First-principles data

1. WTiSn2Se8 in C2/m, -1% biaxial strain in the (001) plane: PBEsol theoretical band gap 0.00 eV
2. MgV2P2O10 in C2/m, #12: PBEsol+DMFT theoretical band gap 1.21 eV